{"formula": "(101) surface of α-cristobalite SiO2 with a single-silanol density of 4.9 nm⁻²", "case": "F atom (in HF, which has no bond to the surface; bonded to H; accepting 2 H bonds from O, donating an H bond to O) of reacted atomic F (turned into HF (with H from the slab, with no bond to the surface)), coverage 0.61 × 10¹⁴ cm⁻²", "xc": "r2SCAN on r2SCAN+rVV10 geometries", "remark": "other products may be lower", "ground-state q_Bader(F) [e]": -0.81}